First-principles data

1. K7O2Cl3 (space group I4/mmm): r²SCAN+rVV10 mean Bader charge on potassium atoms 0.81 e, mean Bader charge on oxygen atoms -1.51 e, mean Bader charge on chlorine atoms -0.87 e